Simulation summary

Task: estimate the PBEsol result for ordered Mg0.5Cd0.25Zn0.25Te (P-4m2, no. 115) (biaxial ε∥ = +2%, (110) plane) (remark: without LO-TO splitting).
Answer: highest optical phonon frequency at Γ 286 cm⁻¹

Q: What does r2SCAN give for gamma-GeSi2N4 (at a pressure of 7.5 GPa) (remark: without LO-TO splitting)?
A: The highest optical phonon frequency at Γ is 988 cm⁻¹.

Task: estimate the PET-OMAD-S (machine-learned potential) result for the Zr-Au-In compound ZrAuIn (Cmcm, no. 63) (remark: without LO-TO splitting).
Answer: highest optical phonon frequency at Γ 191 cm⁻¹

Q: What does PBEsol give for the cesium cadmium arsenide CsCdAs (P4/nmm, no. 129) (remark: without LO-TO splitting)?
A: The highest optical phonon frequency at Γ is 169 cm⁻¹.

Task: estimate the PBEsol result for the Ba-Mg-In compound Ba2MgIn3 (Cm, no. 8) (biaxial ε∥ = +1.5%, (001) plane) (remark: without LO-TO splitting).
Answer: highest optical phonon frequency at Γ 209 cm⁻¹

Q: What does PBEsol give for the strontium indium oxide Sr3InO (Pm-3m, no. 221) (biaxial ε∥ = +1%, (001) plane) (remark: without LO-TO splitting)?
A: The highest optical phonon frequency at Γ is 244 cm⁻¹.

Q: What does PBEsol give for Hf2Ti2GeSi (P4mm) (remark: without LO-TO splitting)?
A: The highest optical phonon frequency at Γ is 356 cm⁻¹.

Task: estimate the PBEsol result for Ag2HgGeSe3Te (Cm, no. 8) (at a pressure of 3 GPa) (remark: without LO-TO splitting).
Answer: highest optical phonon frequency at Γ 286 cm⁻¹

Q: What does PBEsol give for Ta2Ru (P4/mmm) (remark: without LO-TO splitting)?
A: The highest optical phonon frequency at Γ is 195 cm⁻¹.

Q: What does SevenNet-l3i5 (machine-learned potential) give for SrZrP2O8 (C2/m, no. 12) (remark: without LO-TO splitting)?
A: The highest optical phonon frequency at Γ is 1143 cm⁻¹.

Q: What does PBEsol give for the hafnium tin carbide Hf2SnC (R3m, no. 160) (remark: without LO-TO splitting)?
A: The highest optical phonon frequency at Γ is 598 cm⁻¹.

Task: estimate the SevenNet-l3i5 (machine-learned potential) result for the calcium rhodium silicide CaRhSi5 (P4/mmm, no. 123) (remark: without LO-TO splitting).
Answer: highest optical phonon frequency at Γ 346 cm⁻¹

Q: What does PET-OMat-S (machine-learned potential) give for the calcium tin antimonide CaSn2Sb (P4/mmm, no. 123) (biaxial ε∥ = -1.5%, (001) plane) (remark: without LO-TO splitting)?
A: The highest optical phonon frequency at Γ is 166 cm⁻¹.

Q: What does r2SCAN give for the Hf-Ta compound HfTa4 (C2/m, no. 12) (remark: without LO-TO splitting)?
A: The highest optical phonon frequency at Γ is 140 cm⁻¹.

Q: What does PET-OMat-S (machine-learned potential) give for the Mo-Rh-Al compound MoRh3Al2 (P4/mmm, no. 123) (remark: without LO-TO splitting)?
A: The highest optical phonon frequency at Γ is 366 cm⁻¹.

Q: What does HSE06 give for WC-type ZrSe (remark: without LO-TO splitting)?
A: The highest optical phonon frequency at Γ is 245 cm⁻¹.